First-principles data

- wurtzite AlN doped with 33.3% Dy on the cation sites, stress-free, one quasi-random Al32Dy16N48 cell, uniform polarization reversal through the layered hexagonal structure: HSE06 on r²SCAN+rVV10 geometries (remark: 4f levels left out) theoretical band gap (at the transition state) 2.39 eV
- Al3Sc (space group Pm-3m), He bound to the Al vacancy, He next to 8 Al and 4 Sc: r²SCAN+rVV10 on rescaled r²SCAN geometries (remark: not checked against measurements) binding energy of interstitial He to the vacancy (positive if they attract, without zero-point energy) 1.71 eV, binding energy of interstitial He to the vacancy (positive if they attract, with zero-point energy from r2SCAN) 1.75 eV
- otherwise H-terminated Si(110), reaction SnCl2(g) → SnCl2* (addition to dangling bonds; the Sn atom bridges the two sites) at two bonded surface atoms (bare Si and bare Si), 1.25 nm² cell: r²SCAN+rVV10 (remark: one of the step's bonds has already formed) zero-point correction to the adsorption energy before reaction 0.02 eV
- polar orthorhombic (Pca21) Hf0.5Zr0.5O2 with Ba on 6.25% of the cation sites and compensating vacancies on 3.12% of the O sites, (111) film at -2% biaxial strain, one quasi-random Hf15Zr15Ba2O62 cell, single domain, axis 1 the long one and 3 along the polarization as counted from fluorite: DFT (LDA) (remark: not checked against measurements) piezoelectric constant d33,f of a clamped film (along its normal) -7.69 pm/V
- (110)//(001) interphase boundary between BCC Mo and C49-structured ZrSi2, listed from the bottom up, matched at 12:3 surface cells, strained by up to 1.9%, each crystal's close-packed rows turned from the last one's by 17°: PBEsol + Landauer transport (remark: the same calculation in r2SCAN missed its lab check on sharp joins of pure metals; an idealized interface; may not be converged) specific resistance 3.17 fΩ m², mean electron reflection probability (incident from the lower Mo) 83.1 %, mean electron reflection probability (incident from the upper ZrSi2) 46.9 %, Landauer conductance per area 0.2047 ×10¹⁵ S/m²
- formation of Si(OH)3(CH3) and SiH3(NH2) from Si(OH)2(CH3)(NHSiH3) and H2O in aqueous solution, undissociated molecules at 1 mol/L in pure water, no explicit solvent: ωB97M-V/C-PCM//B3LYP-D4 (remark: checked against only a few measurements) Gibbs energy of reaction at 25 °C -41.1 kJ/mol
- aqueous half-reaction [Sn(C6H4O2)(OH)2(H2O)2] + 2 e⁻ ⇌ [Sn(C6H4O2)(OH)2]²⁻ + 2 H2O, ligand, in any protonation state: catecholate: ωB97M-V/SMD//B3LYP-D4 with 12 explicit outer waters plus a DLPNO-CCSD(T) correction found without them (remark: the method's mean absolute error on like measurements is 0.09 V) standard reduction potential vs SHE -0.61 V
- gas-phase reaction cyclo[C(CH2CH3)(SiH3)CHCHCHCH] → EtCp + SiH3: rev-vdW-DF2//PBE0-D3(BJ) (remark: not checked against measurements) reaction enthalpy at 298 K 262.6 kJ/mol
- gaseous SiOCl2, name: dichlorooxosilicon: ωB97M-V//ωB97X-D3(BJ) vertical ionization energy 11.19 eV, adiabatic ionization energy 10.60 eV
- ReO2Br⁺ + O + 2e⁻ channel in electron ionization of gaseous ReO3Br: PBE0-D3(BJ)//ωB97X-D3(BJ) (remark: not checked against measurements) thermochemical threshold energy at 0 K 15.47 eV
- TiI4 on hydroxylated monoclinic HfO2(-111) with 2.3 terminal and 2.3 bridging OH per nm², coverage 0.76 per nm², intact: r²SCAN+rVV10 (remark: a bond of the surface opens) deformation energy of the surface 2.82 eV, deformation energy of the adsorbate 2.39 eV, interaction energy of the deformed adsorbate and surface -7.75 eV, nonlocal dispersion term of the adsorption energy -0.83 eV, zero-point energy change on adsorption 0.02 eV, highest harmonic wavenumber of the adsorbate 793 cm-1
- bare Mo(110), reacted C2H4 (split into C2H2 (on Mo) and 2 × H (on Mo)), coverage 0.89 per nm²: r²SCAN on r²SCAN+rVV10 geometries (remark: other products may be lower) work function with the adsorbate 4.34 eV
- ionizing collision of an electron with a free BeF2 molecule producing BeF + F⁺ + 2e: B2GP-PLYP-D3(BJ)//ωB97X-D3(BJ) (remark: not checked against measurements) thermochemical threshold energy at 0 K 24.46 eV
- dissociative electron capture by gaseous MoCl3I to give MoCl3⁻ and atomic iodine: PBE0-D3(BJ)//ωB97X-D3(BJ) (remark: not checked against measurements) thermochemical threshold energy at 0 K -0.20 eV
- gas-phase dissociation Mo(NtBu)2Br⁺ → Mo(NtBu)2⁺ + Br: ωB97M-V//ωB97X-D3(BJ) (remark: not checked against measurements) dissociation energy at 0 K 2.99 eV
- amorphous SiO2 with 4.1 OH per nm², reaction O-H* + Hf(NO3)4 → O-Hf(NO3)3* + HNO3 at a full inhibitor layer of bis(dimethylamino)dimethylsilane (bound by SiMe2(NMe2)2 + H* → SiC4H12N* + C2H7N; 2.1 per nm²), less one molecule per cell,, 1.45 nm² cell, gas at 10 Pa: transition-state theory on optB88-vdW//r²SCAN+rVV10 (remark: not checked against measurements; one patch of a glass that a learned potential made; the reference layer relaxed to a lower form; the slab has a lower form; with estimated vibrations) log10 of the net rate per site in s⁻¹, ignoring competing reactions (150 °C) 4.0, log10 of the net rate per site in s⁻¹, ignoring competing reactions (250 °C) 3.8, log10 of the net rate per site in s⁻¹, ignoring competing reactions (350 °C) 3.2
- amorphous In-Ga-Zn oxide (In:Ga:Zn = 4:1:1), O atom (bonded to 2 Ga and 1 Zn; 2.39 Å from the defect) at interstitial H (charge -1; as a hydroxyl; nearest metals Zn at 2.5 Å, In at 2.8 Å, In at 2.8 Å, Ga at 3.0 Å and Ga at 3.1 Å): DFT-r2SCAN (remark: not checked against measurements; a learned potential made the glass; it may ionize in a larger cell; metals trap two of the electrons, and in HSE06 such forms are almost never as stable as charge +1; without the cell's charged background, about 0.2 eV higher per unit of positive charge; with the core hole its sign may differ) initial-state O 1s binding-energy shift (relative to its element's mean in the defect-free film) -0.41 eV, initial-state O 1s binding-energy shift (relative to the same atom without the defect) -0.68 eV
- monoclinic CoGe, r2SCAN structure, axes b < c < a: DFT-PBEsol product ρλ of resistivity and mean free path (constant mean free path, from the conductivity's mean over directions) 11.9 ×10⁻¹⁶ Ω m²
- indium gallium oxide (amorphous, 3 In per 1 Ga), In atom (neighbours O at 2.06, 2.26, 2.30, 2.37 and 2.40 Å; H at 1.73 Å; nearest metal Ga at 2.94 Å; 1.73 Å from the defect) at an O vacancy holding one H (charge +1; as H on metal; the missing O was bonded to 4 In; nearest metals In at 2.1 Å, In at 2.2 Å, In at 2.3 Å, In at 3.0 Å and Ga at 3.3 Å): r²SCAN ΔSCF (remark: not checked against measurements; a learned potential made the glass; without the cell's charged background, about 0.2 eV higher per unit of positive charge) core-level In 3d binding-energy shift (relative to its element's mean in the defect-free film) 0.40 eV
- aqueous cleavage of the In-O bond of [In(OH)3-OSi(OH)3]⁻ (a cluster model of a silicate of In) by F⁻, 3 further explicit waters, etchant at 1 mol/L, a path on which the metal first binds the new group: ωB97M-V/C-PCM//B3LYP-D4 (remark: this method missed its lab check; continuum solvation is poor at so high a charge; includes the metal's uptake of water; the metal may hold too few waters; forms with a further bridge, which can be much lower, were left out) Gibbs energy of the reactant complex relative to the separated reactants (25 °C) 4.9 kJ/mol, Gibbs energy of the first transition state relative to the separated reactants (In-F forms, 25 °C) 17.6 kJ/mol, Gibbs energy of the first intermediate relative to the separated reactants (with the bond whole and a new group other than water on the metal, 25 °C) -5.7 kJ/mol, Gibbs energy of the second transition state relative to the separated reactants (2 H transfers, 25 °C) 23.3 kJ/mol, Gibbs energy of the second intermediate relative to the separated reactants (with the bond whole and a new group other than water on the metal, 25 °C) 15.0 kJ/mol, Gibbs energy of the third transition state relative to the separated reactants (In-O breaks, 25 °C) 20.6 kJ/mol
- single gas-phase pair of neutral Na and Ca atoms, lowest electronic state found, spin-unrestricted: scalar-relativistic r²SCAN expectation value of S² (0.4 Å apart) 0.75, expectation value of S² (0.45 Å apart) 1.24, expectation value of S² (0.5 Å apart) 3.75, expectation value of S² (0.6 Å apart) 3.75, expectation value of S² (0.7 Å apart) 3.75, expectation value of S² (0.8 Å apart) 0.77
- (Sr, Hf)-codoped w-GaN with Sr on 12.5% and Hf on 12.5% of cation sites, stress-free, one quasi-random Ga36Sr6Hf6N48 cell: DFT-PBEsol (remark: not checked against measurements) longitudinal sound speed along c at open circuit 6.23 km/s
- pristine rutile GeO2(110), etch step *Ge + *OH + HF(g) → *Ge-F + H2O(g) (HF turning OH into H2O; once the site has reacted with 1 HF), 1.07 nm² cell: RPBE//r²SCAN+rVV10 (remark: not checked against measurements; sensitive to the slab's thickness) adsorption energy before reaction (negative if bound) -0.08 eV, reaction energy (from the separated reactants to the separated products) 1.15 eV, reaction energy (from the separated reactants to the separated products, at the best site found) 0.09 eV, reaction energy (from the separated reactants to the adsorbed products, before desorption) 0.00 eV
- clean W(110) surface, tricarbonyl(1,3-cyclohexadiene)ruthenium adsorbed, 1.13 nm² cell: optB88-vdW//r²SCAN+rVV10 (remark: not checked against measurements) molecular adsorption energy (negative if bound) -4.69 eV
- Mo(NH)F2 on β-Mo2N(001) with both Mo and N atoms in the terminating layer: RPBE//rev-vdW-DF2 (remark: the same calculation in rev-vdW-DF2 missed its lab check) formation energy (against Mo(s), HF(g), NH3(g) and H2(g)) -1.86 eV
- gas-phase dissociation APTES⁺ → CH3CH2OSi(O)(OCH2CH3)CH2CH2CH2NH2 + C2H5⁺, parent molecule: (3-aminopropyl)triethoxysilane: ωB97M-V//ωB97X-D3(BJ) (remark: not checked against measurements) dissociation energy at 0 K 3.98 eV
- gaseous MgEt2: PBE0-D3(BJ) dipole moment 0.41 D, HOMO energy -5.89 eV, theoretical HOMO-LUMO gap 5.23 eV, zero-point energy 333.1 kJ/mol, standard entropy at 298 K 377 J/(mol K), harmonic wavenumber of the strongest infrared band 3009 cm-1
- Fe2P-type Pt2Ge (space group P-62m), r2SCAN structure: r²SCAN+SOC + Boltzmann transport with a constant relaxation time (remark: the same calculation in r2SCAN missed its lab check on Hall coefficients for a constant mean free path; the mean Hall coefficient's sign depends on the scattering that is assumed) ordinary weak-field Hall coefficient at 295 K (negative if electron-like) (field along a) 3.02 ×10⁻¹⁰ m³/C, ordinary weak-field Hall coefficient at 295 K (negative if electron-like) (field along c) -9.08 ×10⁻¹⁰ m³/C, ordinary weak-field Hall coefficient at 295 K (negative if electron-like) (averaged over directions) -1.02 ×10⁻¹⁰ m³/C
- added W atom in a-Ir45Ta55, relaxed from the largest voids, mean over sites: RPBE on r²SCAN geometries (remark: the same calculation in r2SCAN missed its lab check; a learned potential made the glass; single hops understate the barrier to diffusion) barrier of the easiest single hop 1.51 eV
- Gd-doped antipolar orthorhombic Pbca ZrO2 with 6.25% Gd on the cation sites and 1.56% charge-compensating O vacancies on the O sites, stress-free, one quasi-random Zr30Gd2O63 cell: DFT (LDA) (remark: not checked against measurements) energy relative to the polar Pca21 phase -7.9 meV per formula unit
- Ta(NH3)I* dissociation to Ta(NH2)I* + H* over ε-TaN(10-11) with N termination: harmonic transition-state theory on optB88-vdW//rev-vdW-DF2 (remark: the same calculation in rev-vdW-DF2 missed its lab check on barriers; the barrier may be too low, as DFT didn't follow the whole path) log10 of the forward rate constant in s⁻¹ (200 °C) 7.1, log10 of the forward rate constant in s⁻¹ (300 °C) 8.0, log10 of the forward rate constant in s⁻¹ (400 °C) 8.7, log10 of the backward rate constant in s⁻¹ (300 °C, per site at unit coverages) -4.5
- (Mg, Nb)-codoped w-GaN with Mg on 16.7% and Nb on 8.33% of cation sites, stress-free, one quasi-random Ga36Mg8Nb4N48 cell: r²SCAN+rVV10 effective coordination number of Ga 3.9, mean bond length of Ga 1.948 Å, effective coordination number of Mg 3.9, mean bond length of Mg 2.049 Å, effective coordination number of Nb 3.9, mean bond length of Nb 1.948 Å